{"compound": "Ga6AlN3Sb4", "space_group": "R3m", "method": "SCAN+rVV10", "remark": "doubtful: it includes the strain energy of another functional's geometry", "enthalpy of formation [eV atom⁻¹]": 0.15}
{"compound": "Sr2LuRuO6", "space_group": "P4/mmm", "method": "SevenNet-0 (machine-learned potential)", "remark": "not the ground state", "enthalpy of formation [eV atom⁻¹]": -2.36}
{"compound": "Sr₃Hf₂Se₇", "space_group": "I4/mmm, no. 139", "method": "PBEsol", "enthalpy of formation [eV atom⁻¹]": -1.55}
{"compound": "CsRb₂MnO₄", "space_group": "I4̄2m, no. 121", "method": "HSE06", "enthalpy of formation [eV atom⁻¹]": -1.53}
{"compound": "MoRh5", "space_group": "Cmmm", "method": "PBEsol", "enthalpy of formation [eV atom⁻¹]": -0.18}
{"compound": "C4H12Br6O4Ta2", "space_group": "P-1", "method": "MACE-MPA-0+D3(BJ) (machine-learned potential)", "remark": "doubtful: it relaxed to a cell whose proportions differ from the given one's by over 8%", "enthalpy of formation [eV atom⁻¹]": -0.92}
{"compound": "Hf₂V₂CN₃", "space_group": "Cmmm, no. 65", "method": "r2SCAN", "enthalpy of formation [eV atom⁻¹]": -1.41}
{"compound": "Mg₅MnPt₆", "space_group": "Immm, no. 71", "method": "r2SCAN", "remark": "not the ground state", "enthalpy of formation [eV atom⁻¹]": -0.88}
{"compound": "Ca8Co", "space_group": "Fm-3m", "method": "HSE06", "enthalpy of formation [eV atom⁻¹]": 0.15}
{"compound": "Ti₃Co₃Al₂", "space_group": "R32, no. 155", "method": "N12", "enthalpy of formation [eV atom⁻¹]": -0.41}
{"compound": "FeRhPt", "space_group": "P4/nmm", "method": "LDA", "remark": "doubtful: it includes the strain energy of another functional's geometry", "enthalpy of formation [eV atom⁻¹]": -0.06}
{"compound": "NaHSe", "space_group": "C2/m, no. 12", "method": "RPA@r²SCAN", "remark": "doubtful: it includes the strain energy of another functional's geometry", "enthalpy of formation [eV atom⁻¹]": -0.66, "measured": "NaHSe (II, R-3m): formation enthalpy = -116.3 kJ/mol"}
{"compound": "PbCd₃S₂Se₂", "space_group": "R3m, no. 160", "method": "r2SCAN", "enthalpy of formation [eV atom⁻¹]": -0.66}
{"compound": "U₂Zr", "space_group": "P6/mmm, no. 191", "method": "PET-OMat-S (machine-learned potential)", "enthalpy of formation [eV atom⁻¹]": 0.13}
{"compound": "In3P2Sb", "space_group": "I4/mmm", "method": "HSE06", "enthalpy of formation [eV atom⁻¹]": 0.06}
{"compound": "Y₂SeO₆", "space_group": "I4̄2m, no. 121", "method": "r2SCAN", "enthalpy of formation [eV atom⁻¹]": -2.54}
{"compound": "FePdNi", "space_group": "Ama2, no. 40", "method": "r2SCAN", "remark": "doubtful: it includes the strain energy of another functional's geometry", "enthalpy of formation [eV atom⁻¹]": -0.07}
{"compound": "Mg₂SiO₄", "space_group": "C2/m, no. 12", "method": "PBEsol", "enthalpy of formation [eV atom⁻¹]": -2.70, "measured": "Mg2SiO4 (Pnma): formation enthalpy = -2174 kJ/mol (298 K)"}
{"compound": "Zr4Ni5Ag3Sn4", "space_group": "P-43m", "method": "HSE06", "remark": "doubtful: it includes the strain energy of another functional's geometry", "enthalpy of formation [eV atom⁻¹]": -0.37}
{"compound": "Hg₃SSe₂", "space_group": "P3m1, no. 156", "method": "LDA", "remark": "doubtful: it includes the strain energy of another functional's geometry", "enthalpy of formation [eV atom⁻¹]": -0.25}
{"compound": "Hf₆ScGaN", "space_group": "F4̄3m, no. 216", "method": "HSE06", "remark": "doubtful: it includes the strain energy of another functional's geometry", "enthalpy of formation [eV atom⁻¹]": -0.44}
{"compound": "Hg₃Be₂Te₅", "space_group": "R3̄m, no. 166", "method": "PET-OMAD-S (machine-learned potential)", "enthalpy of formation [eV atom⁻¹]": 0.00}
{"compound": "NiGeO₃", "space_group": "R3̄, no. 148", "system": "R3̄-ordered, unlike-pair fraction 62%", "method": "HSE06", "remark": "not the ground state", "enthalpy of formation [eV atom⁻¹]": -1.47}
{"compound": "Hf₃SnSe₇Te", "space_group": "P3m1, no. 156", "method": "r²SCAN+rVV10", "enthalpy of formation [eV atom⁻¹]": -1.22}
{"compound": "Zr₂I₅F", "space_group": "Amm2, no. 38", "method": "vdW-DF3-opt2", "enthalpy of formation [eV atom⁻¹]": -1.62}
{"compound": "MoRu4Al3", "space_group": "P4/mmm", "method": "OFR2", "enthalpy of formation [eV atom⁻¹]": -0.56}
{"compound": "Hf3Zr3RuBi2", "space_group": "P-62m", "method": "SevenNet-l3i5 (machine-learned potential)", "enthalpy of formation [eV atom⁻¹]": -0.37}
{"compound": "SnCd₂STe₂", "space_group": "P3̄m1, no. 164", "method": "r2SCAN", "enthalpy of formation [eV atom⁻¹]": -0.40}
{"compound": "C₇H₁₀O₅", "space_group": "P1, no. 1", "method": "r²SCAN+rVV10", "enthalpy of formation [eV atom⁻¹]": -0.52}
{"compound": "WNb", "space_group": "Cmme, no. 67", "method": "AM05", "remark": "doubtful: it includes the strain energy of another functional's geometry", "enthalpy of formation [eV atom⁻¹]": -0.04}
{"compound": "Hf3Rh2PtAl3", "space_group": "P-62m", "method": "LDA", "remark": "doubtful: it includes the strain energy of another functional's geometry", "enthalpy of formation [eV atom⁻¹]": -0.92}
{"compound": "Ta2WAl", "space_group": "P4/mmm", "method": "HSE06", "enthalpy of formation [eV atom⁻¹]": -0.18}